CaMg2GaN3 [Imm2] was studied in r2SCAN (remark: without LO-TO splitting), where its highest optical phonon frequency at Γ equals 686 cm⁻¹. Within r2SCAN, LiBeBO3 [Cc] is found to have a ρ of 2.63 g/cm3, a formation energy with respect to competing phases of 40 meV/atom and an E$_{coh}$ of 6.01 eV per atom. As measured, BiCl3 (phase not stated) has a density of 4.75 g/cm³ (298 K). Within r2SCAN+D4, the bismuth chloride BiCl$_3$ [P6$_3$22, hexagonal] is found to have a ρ of 4.51 g/cm3 and a formation energy with respect to competing phases of 9 meV/atom. Within r2SCAN+rVV10, the silver mercury gold iodide AgHgAuI$_4$ [I-4, tetragonal] is found to have a calculated band-gap energy of 1.18 eV. the barium beryllium fluoride Ba$_2$BeF$_6$ [Fm-3m, cubic] was studied in HSE06, where its static dielectric constant κ equals 13.8. NaCaAu$_4$ intermetallic [F-43m, cubic] was studied in r2SCAN, where its ρ$_{ph}$(300 K) along the best-conducting direction (r2SCAN) equals 15.73 uOhm cm, its resistivity anisotropy ρ$_{max}$/ρ$_{min}$ (r2SCAN) equals 1, its phonon contribution to the resistivity at 77 K (Ziman formula, r2SCAN meta-GGA) equals 3.57 uOhm cm, its temperature coefficient of the phonon-limited resistivity at 300 K in r2SCAN equals 0.34 % per K, its Drude transport lifetime τ$_{tr}$ at T = 300 K equals 9.7 fs and its unscreened plasma frequency ω$_p$ from the r²SCAN functional equals 5.65 eV. CsBrF [I4/mmm, tetragonal] (gap: HSE06, wavelength: 589, thickness: 500) was studied in r2SCAN with independent particles and HSE06's gap, at 589 nm, where its birefringence at 589 nm (if below the direct band gap) equals 0.659. Within r2SCAN, CaNiCd$_2$ intermetallic [Cmcm, orthorhombic] is found to have a magnetization M of 0.00 Bohr magnetons per atom. Within r2SCAN, IrSr$_2$SiC$_6$ [P-6m2, hexagonal] is found to have a width of the energy window where the principal components of Re ε differ in sign of 0.79 eV, a chroma of 17, a CIELAB lightness of 77, an a* (+ red, − green) of 13, a CIELAB yellow-blue coordinate b* of 12 and a smallest principal plasma frequency ħω_p of 0.94 eV. Within phonons alone in PBEsol, at 300 K, B2 TlLi is found to have an electron mean free path at 300 K of 8.4 nm. the mercury tin chloride Hg$_2$SnCl$_6$ [P-1, triclinic] was studied in r2SCAN, where its volume per atom equals 26.8 Å³/atom. Within r2SCAN+rVV10, Ge7Se6Br2 [R3m] is found to have a magnetization M of 0.00 Bohr magnetons per atom. Within time-dependent LDA, the rhenium ruthenium boride Re$_5$RuB$_2$ [Cm, monoclinic] is found to have a TDDFT principal electron energy-loss peak position of 29.0 eV. Cs2Cu3InS4 [C222] was studied in r2SCAN, where its ρ equals 4.99 g/cm3, its formation energy with respect to competing phases equals 74 meV/atom and its E$_{coh}$ equals 3.51 eV per atom. the calcium niobium oxide CaNb$_2$O$_4$ [Pbcm, orthorhombic] was studied in r2SCAN, averaged at 300 K, where its direction-averaged hole mass equals 0.73 m0. Within PBEsol, Sc$_4$GeSi$_3$ [Pmm2, orthorhombic] is found to have a ρ of 3.91 g/cm3 and a Fermi-level density of states of 0.51 per eV per atom. Within r2SCAN, MgSrSbAs [P4/nmm, tetragonal] is found to have a formation energy per atom of -0.97 eV per atom. Within r2SCAN, the potassium calcium rhodium silicide K$_2$CaRhSi [P4/nmm, tetragonal] is found to have a volume per atom of 39.1 Å³/atom. Cs2Cd6As5 [R3m] was studied in r2SCAN, where its ρ equals 5.62 g/cm3, its formation energy with respect to competing phases equals 73 meV/atom, its E$_{coh}$ equals 2.03 eV per atom and its Fermi-level density of states equals 0.32 per eV per atom. Ca$_3$B$_2$N$_4$ [Cmce, orthorhombic] was studied in r2SCAN (remark: without LO-TO splitting), where its highest optical phonon frequency at Γ equals 1815 cm⁻¹. Within r2SCAN, the aluminum niobium oxide AlNbO$_3$ [P-6m2, hexagonal] (temperature: 300, grain: 20) is found to have a four-phonon (4ph) share of scattering among the phonons responsible for heat transport at 300 K from the Peierls–Boltzmann equation in r2SCAN of 4 % and a phonon mean free path at which the normalized cumulative κ$_L$ reaches 0.5 (BTE with r2SCAN, T = 300 K) of 61.6 nm. Experiment gives Mg2NiH4 (C2/c) a band gap of 1.68 eV (low-temperature monoclinic, powder, resistivity and reflection). the magnesium nickel hydride Mg$_2$NiH$_4$ [C2/c, monoclinic] was studied in HSE06, where its calculated minimum direct energy gap equals 2.62 eV. Within G0W0 with spin-orbit coupling, the zinc beryllium bromide ZnBeBr$_4$ [I222, orthorhombic] is found to have a calculated band-gap energy of 6.57 eV. TaZrCAs [P-3m1, trigonal] was studied in r2SCAN, where its ρ equals 9.79 g/cm3, its E$_{coh}$ equals 6.97 eV per atom and its Fermi-level density of states equals 0.161 per eV per atom. the lithium iridium carbide Li$_2$IrC [Immm, orthorhombic] was studied in r2SCAN, where its volume per atom equals 11.9 Å³/atom. Within rev-vdW-DF2, InCa$_2$SbTe$_4$ [Cmmm, orthorhombic] is found to have a formation energy per atom of -0.93 eV per atom. Within r2SCAN with independent particles and HSE06's gap, Ba8Ti3SiS16 [Cm] is found to have an ε$_∞$ (IPA) of 4.91, a ν$_d$ of 13.8, a polarization anisotropy of the absorption onset of 0.23 eV and an abs. coeff. (589 nm) of 0.00 per μm. Within r2SCAN, HfTiN2 [R-3m] is found to have a ρ of 9.94 g/cm3, a formation energy with respect to competing phases of 35 meV/atom and a Fermi-level density of states of 0.39 per eV per atom. Within r2SCAN, the yttrium phosphide YP$_5$ [P2$_1$/m, monoclinic] is found to have a calculated band-gap energy of 0.33 eV. Within r2SCAN, Li$_2$K$_2$SiSe$_4$ [C222, orthorhombic] is found to have a volume per atom of 25.2 Å³/atom. Within r2SCAN, Ir$_3$Sc$_3$GeP$_2$ [P-62m, hexagonal] is found to have a formation energy per atom of -1.26 eV per atom. Within r2SCAN, SnLi$_2$TeO$_6$ [R3, rhombohedral] (temperature: 300, carriers: electrons, doping: 19) is found to have a CBM deformation potential E$_{def}$ of 6.6 eV, a high-frequency dielectric constant used as input to AMSET of 3.9, a static relative permittivity supplied to AMSET of 13.0, an effective polar-mode energy E$_{po}$ of 65 meV and a longitudinal (P-wave) modulus fed into AMSET of 277 GPa.